First-principles data

Q: What does r²SCAN+rVV10 with HSE06 band edges give for the Se_Te defect in Cu₂CdGeTeSe₃ (Cm, monoclinic) (in the growth limit that most favours this defect)?
A: The defect formation energy of the 0 charge state for E_F at the valence band edge is -0.08 eV.

Q: What does r2SCAN give for an isolated Ir impurity in Mn₃B₄ (Immm, orthorhombic) (remark: it replaces Mn)?
A: The ΔH_sol at saturation is 0.46 eV, the solute-induced volume change is 5.1 Å³ per solute atom and the solute magnetic moment is 0.3 Bohr magnetons.

Q: What does r2SCAN give for the (011̄2) facet of HfNi₃ (R3̄m, rhombohedral) (top layer HfNi, then 2 Ni)?
A: The work function φ is 4.4 eV.

Q: What does r2SCAN give for the (0 0 1) facet of NaMgF₃ (Pnma, orthorhombic) (top layer 2 F, then F)?
A: The surface energy γ is 0.8 J/m^2.

Task: estimate the r2SCAN result for the (2 2 1̄) facet of alpha-KHoW₂O₈ (top layer O, then KWO).
Answer: surface energy γ 0.7 J/m^2

Task: estimate the r2SCAN result for an isolated Rh impurity in D03 Fe₃Co (remark: it replaces Fe; with a chemical potential of -0.02 eV for the replaced atom).
Answer: enthalpy of solution from the pure element -0.54 eV

Task: estimate the r2SCAN result for the (1 0 0) facet of ordered In₀.₇₅Ga₀.₂₅P (P4̄3m, cubic) (top layer half a layer of In, then 2 P).
Answer: isotropic surface stress f (tensile positive) 0.2 N/m

Q: What does HSE06 give for the Coᵢ defect in anatase TiO₂ (remark: further charges may be stable)?
A: The zero-phonon line for hole capture in charge state +2 is 2.01 eV, the structural relaxation energy after a defect of charge +2 captures a hole is 1.39 eV, the average vibrational quantum for hole capture by a center of charge +2 is 62 meV, the lower-bound Huang-Rhys factor for capture of a hole by the defect with charge +2 is 22.4 and the classical barrier ΔE_b for non-radiative hole capture in the +2 charge state is 0.07 eV.

Q: What does r²SCAN with HSE06 band edges give for the Hᵢ defect in hexagonal Li₂O₂ (P6₃/mmc, hexagonal)?
A: The 0–0 transition energy for electron capture starting from charge state 0 is 3.20 eV, the relaxation energy for electron capture in charge state 0 is 1.88 eV, the peak emission energy E_em for electron capture at charge 0 (if radiative) is 1.33 eV and the 300 K emission peak width (FWHM) for capture of a CBM electron by the 0 charge state is 0.85 eV.

Q: What does r²SCAN+rVV10 with HSE06 band edges give for the V_Sr defect in Sr₂SnS₄ (Ama2, orthorhombic) (crystallographic site 4b, atomic coordinates (0.25, 0.19, 0.46)) (remark: further charges may be stable)?
A: The E(4+/2+) - E_VBM is 0.10 eV, the E_CBM - E(4+/2+) is 3.51 eV, the E(2+/0) - E_VBM is 0.58 eV, the E_CBM - E(2+/0) is 3.03 eV, the E(0/2-) - E_VBM is 1.20 eV and the E_CBM - E(0/2-) is 2.41 eV.

Task: estimate the r²SCAN+rVV10 result for CdPoI (C2/m).
Answer: exfoliation energy (E_exf) 19.8 meV/Å², exfoliation energy 119 meV/atom and ionisation energy of the monolayer 5.10 eV

Task: estimate the r²SCAN with HSE06 band edges result for the V_O defect in PbSb2O6-type CaSb₂O₆.
Answer: E(2+/+) - E_VBM 2.33 eV, E_CBM - E(2+/+) 2.45 eV, E(+/0) - E_VBM 2.51 eV, donor ionization energy (+/0) 2.27 eV, acceptor ionization energy (0/-) 4.48 eV and E_CBM - E(0/-) 0.30 eV

Q: What does HSE06 give for the (0 1 0) facet of Sn₂IF₃ (Cmcm, orthorhombic) (top layer half a layer of I, then 2 Sn, from the bulk band edges)?
A: The CBM depth below vacuum is 3.1 eV.

Task: estimate the r2SCAN result for the (1 0 0) facet of Ti₂NiIr (Fm3̄m, cubic) (top layer 2 Ti, then NiIr).
Answer: work function φ 4.2 eV

Q: What does HSE06 give for the (2 0 1̄) facet of SrZn₂F₆ (C2/m, monoclinic) (top layer F, then Zn, from the bulk band edges)?
A: The ionisation energy is 9.5 eV.

Task: estimate the r²SCAN+rVV10 with HSE06 band edges result for the Cd_Te defect in ordered Mg₀.₂₅Cd₀.₇₅Te (P4̄3m, cubic) (in the growth limit that most favours this defect) (remark: further charges may be stable).
Answer: defect formation energy of the +2 charge state for E_F at the valence band edge 0.39 eV, defect formation energy of the +1 charge state for E_F at the valence band edge 1.40 eV, defect formation energy of the 0 charge state for E_F at the valence band edge 2.33 eV, defect formation energy of the -1 charge state for E_F at the valence band edge 4.26 eV and defect formation energy of the -2 charge state for E_F at the valence band edge 6.42 eV

Q: What does r²SCAN+U give for the (0 1 1) facet of monoclinic Li₂Mn(SO₄)₂ (top layer O, then Li, O, S and O)?
A: The sphere-integrated magnetisation of the outermost manganese atoms is 4.19 Bohr magnetons.

Task: estimate the r2SCAN result for the (110) surface of AlTaO4 (Pbcn) (ending in O over Al).
Answer: position of filled surface states above the valence band edge 0.11 eV and isotropic surface stress f (tensile positive) -1.4 N/m

Task: estimate the r²SCAN with HSE06 band edges result for the Co_Zr defect in Mg₄ZrN₄ (P1̄, triclinic).
Answer: acceptor ionization energy (0/-) 1.64 eV and E_CBM - E(0/-) 0.77 eV

Q: What does r²SCAN+rVV10 with HSE06 band edges give for the N_Te defect in ordered Mg₀.₂Cd₀.₈Te (R3m, rhombohedral) (3a site at (0, 0, 0.35))?
A: The acceptor ionization energy (0/-) is 0.09 eV and the E_CBM - E(0/-) is 1.69 eV.

Q: What does r2SCAN give for the (0 0 1) facet of K₂CdPb (Cmcm, orthorhombic) (top layer half a layer of Cd, then K₂Pb)?
A: The vertical relaxation of surface cadmium (negative towards the centre of the slab) is -0.43 Å.

Q: What does r2SCAN give for the neutral V_N defect in Zr₃AlN (Cmcm, orthorhombic) (nitrogen chemical potential at its upper limit)?
A: The formation energy before relaxation is 5.02 eV and the change in net magnetic moment is 0.0 Bohr magnetons.

Q: What does r²SCAN+rVV10 give for the neutral V_Sb defect in příbramite (CuSbSe₂) (Pnma, orthorhombic) (antimony chemical potential at its upper limit)?
A: The formation energy before relaxation is 1.89 eV.

Task: estimate the r²SCAN+rVV10 result for the (01-18) surface of MgHgSe2 (R3m) (ending in MgSe (out of MgHgSe2) over MgHgSe2, from the bulk band edges).
Answer: CBM depth below vacuum 5.3 eV

Q: What does HSE06 give for the V_O defect in La₂ZnPdO₆ (P2₁/c, monoclinic) (Wyckoff position 4e at (0.34, 0.21, 0.05)) (remark: further charges may be stable)?
A: The E(2+/+) - E_VBM is 0.73 eV, the E_CBM - E(2+/+) is 2.21 eV, the E(+/0) - E_VBM is 1.44 eV and the donor ionization energy (+/0) is 1.50 eV.

Q: What does r2SCAN give for the (100) surface of Nb4WMo3 (P4/mmm) (ending in half a plane of Nb over WMo3)?
A: The surface energy γ is 3.4 J/m^2.

Q: What does r2SCAN give for the (1 0 0) facet of C15 HoIr₂ (top layer half a layer of Ho, then 2 Ir)?
A: The vertical relaxation of surface holmium (negative towards the centre of the slab) is -0.22 Å.

Task: estimate the r²SCAN with HSE06 band edges result for H on O's site in beta-Ga2O3 (C2/m) (site 4i at 0.5 0 0.76, in the growth that favours it most) (remark: further charges may be stable).
Answer: defect formation energy of the +1 charge state for E_F at the valence band edge -1.53 eV and defect formation energy of the -1 charge state for E_F at the valence band edge 6.73 eV

Task: estimate the HSE06 result for the Sb_Ge defect in kesterite Cu₂ZnGeS₄.
Answer: E(+/0) - E_VBM 0.90 eV, donor ionization energy (+/0) 1.00 eV, acceptor ionization energy (0/-) 1.37 eV and E_CBM - E(0/-) 0.53 eV

Q: What does r2SCAN give for an isolated Rh impurity in Y₃Mg₇Ru (P6₃/mmc, hexagonal) (remark: it replaces Ru; with a chemical potential of -0.75 eV for the replaced atom)?
A: The enthalpy of solution from the pure element is -1.66 eV.

Task: estimate the r2SCAN result for the (1 1 0) facet of MAB phase Mn₂AlB₂ (top layer Mn, then B).
Answer: sphere-integrated magnetisation of the outermost manganese atoms 3.23 Bohr magnetons

Q: What does r2SCAN give for a neutral Sc vacancy in Sc3MgO (Pm-3m) (Sc-rich)?
A: The energy of formation is 1.6 eV.